An In atom (bonded to 5 O; to 6 O without the defect; 2.59 Å from the defect) at an O vacancy (charge 0; the missing O was bonded to 2 In and 2 Zn; nearest metals In at 1.5 Å, Zn at 1.9 Å, In at 2.6 Å, Zn at 3.0 Å and Zn at 3.0 Å) in amorphous In-Zn-O with In:Zn = 1:2 was studied in r²SCAN (remark: not checked against measurements; a learned potential made the glass; with the core hole its sign may differ), where its initial-state chemical shift of the In 1s binding energy from its mean in the defect-free film equals 0.23 eV and its ΔEB(In 1s, initial state) with respect to the same site in the defect-free cell equals 0.24 eV.

An In atom (bonded to 6 O; 3.50 Å from the defect) at interstitial H (charge -1; as H on metal; nearest metals Ga at 1.8 Å, In at 1.9 Å, Ga at 2.8 Å, In at 3.1 Å and In at 3.3 Å) in a-InGaZnO (In:Ga:Zn = 2:2:1) was studied in r²SCAN (remark: not checked against measurements; a learned potential made the glass; usually not the lowest form at this charge; without the cell's charged background, about 0.2 eV higher per unit of positive charge; with the core hole its sign may differ), where its initial-state chemical shift of the In 1s binding energy from its mean in the defect-free film equals -0.28 eV and its ΔEB(In 1s, initial state) with respect to the same site in the defect-free cell equals -0.15 eV.

An In atom (bonded to 6 O; 2.78 Å from the defect) at interstitial H (charge -1; as a hydroxyl; nearest metals In at 2.4 Å, In at 2.6 Å, In at 2.7 Å, In at 2.8 Å and Ga at 3.1 Å) in amorphous In-Ga oxide (In:Ga = 2:1) was studied in r²SCAN (remark: not checked against measurements; a learned potential made the glass; metals trap two of the electrons, and in HSE06 such forms are almost never as stable as charge +1; without the cell's charged background, about 0.2 eV higher per unit of positive charge; with the core hole its sign may differ), where its initial-state chemical shift of the In 1s binding energy from its mean in the defect-free film equals 0.26 eV and its ΔEB(In 1s, initial state) with respect to the same site in the defect-free cell equals 0.49 eV.

Within r²SCAN, an In atom (bonded to 5 O; to 6 O without the defect; 2.32 Å from the defect) at an O vacancy (charge +2; the missing O was bonded to 3 In and 1 Ga; nearest metals Ga at 2.2 Å, In at 2.2 Å, In at 2.3 Å, In at 2.6 Å and Ga at 3.4 Å) in amorphous InGaZnO4 (a-InGaZnO4) (remark: not checked against measurements; a learned potential made the glass; without the cell's charged background, about 0.2 eV higher per unit of positive charge; with the core hole its sign may differ) is found to have an initial-state chemical shift of the In 1s binding energy from its mean in the defect-free film of 0.31 eV and a ΔEB(In 1s, initial state) with respect to the same site in the defect-free cell of -0.04 eV.

An In atom (bonded to 6 O; to 5 O without the defect; 3.98 Å from the defect) at an O vacancy holding two H (charge 0; as two H on metals; the missing O was bonded to 4 In; nearest metals In at 2.2 Å, In at 2.2 Å, In at 2.2 Å, In at 2.3 Å and In at 3.7 Å) in amorphous In-Ga-Zn oxide (In:Ga:Zn = 4:1:1) was studied in r²SCAN (remark: not checked against measurements; a learned potential made the glass; includes a lasting rearrangement of the glass; with the core hole its sign may differ), where its initial-state chemical shift of the In 1s binding energy from its mean in the defect-free film equals -0.04 eV and its ΔEB(In 1s, initial state) with respect to the same site in the defect-free cell equals -0.18 eV.

Within r²SCAN, an In atom (bonded to 5 O; 3.75 Å from the defect) at an O vacancy holding one H (charge +1; as H on metal; the missing O was bonded to 2 In and 1 Ga; nearest metals Ga at 1.8 Å, In at 2.6 Å, In at 2.6 Å, Ga at 2.9 Å and In at 3.6 Å) in amorphous In-Ga-O with In:Ga = 3:1 (remark: not checked against measurements; a learned potential made the glass; without the cell's charged background, about 0.2 eV higher per unit of positive charge; with the core hole its sign may differ) is found to have an initial-state chemical shift of the In 1s binding energy from its mean in the defect-free film of -0.13 eV and a ΔEB(In 1s, initial state) with respect to the same site in the defect-free cell of -0.11 eV.

Within r²SCAN, an In atom (neighbours O at 2.09, 2.18, 2.20, 2.22, 2.24 and 2.25 Å; nearest metal Zn at 2.79 Å) in amorphous In-Zn oxide (In:Zn = 1:5) (defect-free, quenched sample 1) (remark: not checked against measurements; a learned potential made the glass) is found to have an initial-state chemical shift of the In 1s binding energy from its mean in the defect-free film of -0.31 eV.

An In atom (bonded to 5 O; 2.99 Å from the defect) at an O vacancy (charge +2; the missing O was bonded to 1 In, 1 Ga and 2 Zn; nearest metals Zn at 2.1 Å, Zn at 2.1 Å, In at 2.4 Å, Ga at 2.6 Å and In at 3.0 Å) in amorphous In-Ga-Zn oxide (In:Ga:Zn = 2:1:3) was studied in r²SCAN (remark: not checked against measurements; a learned potential made the glass; without the cell's charged background, about 0.2 eV higher per unit of positive charge; with the core hole its sign may differ), where its initial-state chemical shift of the In 1s binding energy from its mean in the defect-free film equals -0.21 eV and its ΔEB(In 1s, initial state) with respect to the same site in the defect-free cell equals 0.02 eV.

An In atom (bonded to 5 O; 3.95 Å from the defect) at an O vacancy holding one H (charge +1; as H on metal; the missing O was bonded to 2 In, 1 Ga and 1 Zn; nearest metals In at 2.1 Å, Zn at 2.2 Å, In at 2.2 Å, Ga at 2.4 Å and In at 3.6 Å) in a-InGaZnO (In:Ga:Zn = 10:1:1) was studied in r²SCAN (remark: not checked against measurements; a learned potential made the glass; without the cell's charged background, about 0.2 eV higher per unit of positive charge; with the core hole its sign may differ), where its initial-state chemical shift of the In 1s binding energy from its mean in the defect-free film equals 0.51 eV and its ΔEB(In 1s, initial state) with respect to the same site in the defect-free cell equals 0.26 eV.

An In atom (bonded to 5 O; 3.81 Å from the defect) at an O vacancy (charge 0; the missing O was bonded to 3 In and 1 Ga; nearest metals Ga at 1.8 Å, In at 2.0 Å, In at 2.4 Å, In at 2.5 Å and Ga at 3.5 Å) in a-InGaZnO (In:Ga:Zn = 2:1:2) was studied in r²SCAN (remark: not checked against measurements; a learned potential made the glass; with the core hole its sign may differ), where its initial-state chemical shift of the In 1s binding energy from its mean in the defect-free film equals -0.19 eV and its ΔEB(In 1s, initial state) with respect to the same site in the defect-free cell equals -0.17 eV.

An In atom (bonded to 6 O; 3.24 Å from the defect) at an O vacancy holding one H (charge +1; as H on metal; the missing O was bonded to 3 In; nearest metals In at 2.0 Å, In at 2.1 Å, In at 2.8 Å, In at 3.3 Å and In at 3.7 Å) in amorphous In-Zn oxide (In:Zn = 2:1) was studied in r²SCAN (remark: not checked against measurements; a learned potential made the glass; without the cell's charged background, about 0.2 eV higher per unit of positive charge; with the core hole its sign may differ), where its initial-state chemical shift of the In 1s binding energy from its mean in the defect-free film equals 0.18 eV and its ΔEB(In 1s, initial state) with respect to the same site in the defect-free cell equals 0.07 eV.

An In atom (bonded to 6 O; 3.90 Å from the defect) at interstitial H (charge -1; as H on metal; nearest metals In at 1.7 Å, In at 1.9 Å, In at 2.7 Å, In at 2.8 Å and In at 3.4 Å) in amorphous In-Zn oxide (In:Zn = 1:1) was studied in r²SCAN (remark: not checked against measurements; a learned potential made the glass; usually not the lowest form at this charge; without the cell's charged background, about 0.2 eV higher per unit of positive charge; with the core hole its sign may differ), where its initial-state chemical shift of the In 1s binding energy from its mean in the defect-free film equals 0.20 eV and its ΔEB(In 1s, initial state) with respect to the same site in the defect-free cell equals 0.09 eV.

An In atom (bonded to 6 O; 2.50 Å from the defect) at interstitial H (charge +1; as a hydroxyl; nearest metals Zn at 2.3 Å, In at 2.4 Å, In at 2.5 Å, Zn at 2.6 Å and In at 3.0 Å) in a-InGaZnO (In:Ga:Zn = 5:1:6) was studied in r²SCAN (remark: not checked against measurements; a learned potential made the glass; without the cell's charged background, about 0.2 eV higher per unit of positive charge; with the core hole its sign may differ), where its initial-state chemical shift of the In 1s binding energy from its mean in the defect-free film equals -0.05 eV and its ΔEB(In 1s, initial state) with respect to the same site in the defect-free cell equals 0.35 eV.

Within r²SCAN, an In atom (bonded to 6 O; to 5 O without the defect; 2.70 Å from the defect) at interstitial H (charge -1; as H on metal; nearest metals Zn at 1.6 Å, Zn at 1.7 Å, In at 2.6 Å, In at 2.7 Å and In at 3.5 Å) in a-InGaZnO (In:Ga:Zn = 3:1:1) (remark: not checked against measurements; a learned potential made the glass; usually not the lowest form at this charge; includes a lasting rearrangement of the glass; without the cell's charged background, about 0.2 eV higher per unit of positive charge; with the core hole its sign may differ) is found to have an initial-state chemical shift of the In 1s binding energy from its mean in the defect-free film of 0.20 eV and a ΔEB(In 1s, initial state) with respect to the same site in the defect-free cell of 0.12 eV.

Within r²SCAN, an In atom (bonded to 5 O; 3.12 Å from the defect) at interstitial H (charge -1; as H on metal; nearest metals In at 1.8 Å, In at 2.0 Å, In at 3.1 Å, In at 3.4 Å and In at 3.4 Å) in amorphous In2O3 (a-In2O3) (remark: not checked against measurements; a learned potential made the glass; usually not the lowest form at this charge; includes a lasting rearrangement of the glass; without the cell's charged background, about 0.2 eV higher per unit of positive charge; with the core hole its sign may differ) is found to have an initial-state chemical shift of the In 1s binding energy from its mean in the defect-free film of 0.02 eV and a ΔEB(In 1s, initial state) with respect to the same site in the defect-free cell of -0.11 eV.

An In atom (bonded to 5 O; 3.74 Å from the defect) at an O vacancy holding two H (charge +2; as one H on metal and a hydroxyl; the missing O was bonded to 2 In and 1 Ga; nearest metals In at 2.1 Å, In at 2.4 Å, Ga at 2.4 Å, Ga at 3.2 Å and Zn at 3.5 Å) in a-InGaZnO (In:Ga:Zn = 3:1:2) was studied in r²SCAN (remark: not checked against measurements; a learned potential made the glass; without the cell's charged background, about 0.2 eV higher per unit of positive charge; with the core hole its sign may differ), where its initial-state chemical shift of the In 1s binding energy from its mean in the defect-free film equals 0.29 eV and its ΔEB(In 1s, initial state) with respect to the same site in the defect-free cell equals 0.11 eV.

Within r²SCAN, an In atom (neighbours O at 2.01, 2.08, 2.23 and 2.31 Å; H at 1.84 Å; nearest metal Ga at 3.10 Å; 1.84 Å from the defect) at an O vacancy holding two H (charge +2; as one H on metal and a hydroxyl; the missing O was bonded to 3 In; nearest metals In at 2.0 Å, In at 2.2 Å, In at 2.2 Å, Ga at 3.0 Å and Zn at 3.1 Å) in a-InGaZnO (In:Ga:Zn = 4:2:3) (remark: not checked against measurements; a learned potential made the glass; without the cell's charged background, about 0.2 eV higher per unit of positive charge; with the core hole its sign may differ) is found to have an initial-state chemical shift of the In 1s binding energy from its mean in the defect-free film of 0.57 eV and a ΔEB(In 1s, initial state) with respect to the same site in the defect-free cell of 0.89 eV.

An In atom (with a share of the trapped electrons; neighbours O at 2.20, 2.27 and 2.35 Å; nearest metal Zn at 2.88 Å; 3.05 Å from the defect) at interstitial H (charge -1; as a hydroxyl; nearest metals Ga at 2.4 Å, Zn at 2.5 Å, In at 3.1 Å, Ga at 3.4 Å and Zn at 3.7 Å) in a-InGaZnO (In:Ga:Zn = 1:3:2) was studied in r²SCAN (remark: not checked against measurements; a learned potential made the glass; it may ionize in a larger cell; metals trap two of the electrons, and in HSE06 such forms are almost never as stable as charge +1; without the cell's charged background, about 0.2 eV higher per unit of positive charge; with the core hole its sign may differ), where its initial-state chemical shift of the In 1s binding energy from its mean in the defect-free film equals -0.01 eV and its ΔEB(In 1s, initial state) with respect to the same site in the defect-free cell equals 0.14 eV.

Within r²SCAN, an In atom (bonded to 6 O; 3.88 Å from the defect) at interstitial H (charge -1; as a hydroxyl; nearest metals Zn at 2.6 Å, In at 2.6 Å, Zn at 3.0 Å, In at 3.0 Å and In at 3.2 Å) in amorphous In-Ga-Zn oxide (In:Ga:Zn = 5:1:3) (remark: not checked against measurements; a learned potential made the glass; it may ionize in a larger cell; metals trap two of the electrons, and in HSE06 such forms are almost never as stable as charge +1; includes a lasting rearrangement of the glass; without the cell's charged background, about 0.2 eV higher per unit of positive charge; with the core hole its sign may differ) is found to have an initial-state chemical shift of the In 1s binding energy from its mean in the defect-free film of 0.27 eV and a ΔEB(In 1s, initial state) with respect to the same site in the defect-free cell of 0.24 eV.

Within r²SCAN, an In atom (bonded to 5 O; 3.99 Å from the defect) at an O vacancy holding one H (charge -1; as H on metal; the missing O was bonded to 1 In and 3 Zn; nearest metals Zn at 2.0 Å, Zn at 2.1 Å, Zn at 2.4 Å, In at 2.5 Å and Zn at 3.1 Å) in amorphous In-Zn-O with In:Zn = 1:3 (remark: not checked against measurements; a learned potential made the glass; it may ionize in a larger cell; metals trap two of the electrons, and in HSE06 such forms are almost never as stable as charge +1; includes a lasting rearrangement of the glass; without the cell's charged background, about 0.2 eV higher per unit of positive charge; with the core hole its sign may differ) is found to have an initial-state chemical shift of the In 1s binding energy from its mean in the defect-free film of 0.30 eV and a ΔEB(In 1s, initial state) with respect to the same site in the defect-free cell of 0.25 eV.

An In atom (with a share of the trapped electrons; neighbours O at 2.10, 2.30, 2.37 and 2.59 Å; nearest metal In at 2.76 Å; 1.81 Å from the defect) at an O vacancy (charge 0; the missing O was bonded to 3 In; nearest metals In at 1.8 Å, In at 2.0 Å, In at 2.6 Å, Ga at 3.4 Å and Ga at 4.0 Å) in a-InGaZnO (In:Ga:Zn = 1:2:1) was studied in r²SCAN (remark: not checked against measurements; a learned potential made the glass; includes a lasting rearrangement of the glass; with the core hole its sign may differ), where its initial-state chemical shift of the In 1s binding energy from its mean in the defect-free film equals 0.20 eV and its ΔEB(In 1s, initial state) with respect to the same site in the defect-free cell equals 0.08 eV.

Within r²SCAN, an In atom (bonded to 6 O; 3.76 Å from the defect) at an O vacancy holding one H (charge -1; as H on metal; the missing O was bonded to 1 In and 3 Zn; nearest metals Zn at 1.6 Å, Zn at 1.8 Å, In at 2.0 Å, Zn at 2.1 Å and Zn at 3.5 Å) in a-InGaZnO (In:Ga:Zn = 1:1:4) (remark: not checked against measurements; a learned potential made the glass; it may ionize in a larger cell; metals trap two of the electrons, and in HSE06 such forms are almost never as stable as charge +1; without the cell's charged background, about 0.2 eV higher per unit of positive charge; with the core hole its sign may differ) is found to have an initial-state chemical shift of the In 1s binding energy from its mean in the defect-free film of 0.30 eV and a ΔEB(In 1s, initial state) with respect to the same site in the defect-free cell of -0.01 eV.

An In atom (bonded to 5 O; 3.61 Å from the defect) at interstitial H (charge +1; as a hydroxyl; nearest metals Zn at 2.2 Å, Zn at 2.5 Å, Zn at 2.5 Å, In at 2.7 Å and Zn at 3.1 Å) in a-InGaZnO (In:Ga:Zn = 1:1:2) was studied in r²SCAN (remark: not checked against measurements; a learned potential made the glass; without the cell's charged background, about 0.2 eV higher per unit of positive charge; with the core hole its sign may differ), where its initial-state chemical shift of the In 1s binding energy from its mean in the defect-free film equals 0.39 eV and its ΔEB(In 1s, initial state) with respect to the same site in the defect-free cell equals 0.05 eV.

Within r²SCAN, an In atom (bonded to 6 O; 2.50 Å from the defect) at interstitial H (charge -1; as a hydroxyl; nearest metals Ga at 2.5 Å, In at 2.5 Å, Ga at 2.5 Å, Ga at 2.8 Å and In at 2.9 Å) in amorphous In-Ga oxide (In:Ga = 1:5) (remark: not checked against measurements; a learned potential made the glass; metals trap two of the electrons, and in HSE06 such forms are almost never as stable as charge +1; without the cell's charged background, about 0.2 eV higher per unit of positive charge; with the core hole its sign may differ) is found to have an initial-state chemical shift of the In 1s binding energy from its mean in the defect-free film of 0.03 eV and a ΔEB(In 1s, initial state) with respect to the same site in the defect-free cell of -0.03 eV.